Simulation summary

| Formula | System | Method | Remark | Adsorption energy for molecular (undissociated) adsorption, negative if favorable [eV] |
|---|---|---|---|---|
| Ru(0001) (clean surface) | tetrakis(ethylmethylamido)hafnium adsorbed on a full inhibitor layer of pyridine (bound by pyridine → pyridine*; 2.5 per nm²), simulation cell cross-section 1.57 nm² | rev-vdW-DF2//r2SCAN+rVV10 | not checked against measurements | -0.85 |
| W(110) (clean surface) | MoCl5 adsorbed on a full inhibitor layer of aniline (bound by aniline → C6H6N* + ½ H2; 2.7 per nm²), simulation cell cross-section 1.48 nm² | r2SCAN+rVV10 | not checked against measurements; the inhibitors move aside, over an unknown barrier | -3.64 |
| bare TiN(100) | Si2Cl6 adsorbed on a full inhibitor layer of butanethiol (bound by BuSH → C4H9S* + ½ H2; 5.6 per nm²), less one molecule per cell,, 1.78 nm² cell | optB88-vdW//r2SCAN+rVV10 | not checked against measurements; the reference layer relaxed to a lower form | -0.62 |
| amorphous HfO2 surface with an OH density of 6.7 nm⁻² | HfI4 adsorbed on a full inhibitor layer of acetic acid (bound by AcOH + OH* → C2H3O2* + H2O; 6.7 per nm²), less one molecule per cell,, simulation cell cross-section 1.19 nm² | ωB97M-V//r2SCAN+rVV10 | not checked against measurements; includes a rearrangement of the surface; one patch of a glass that a learned potential made | -1.97 |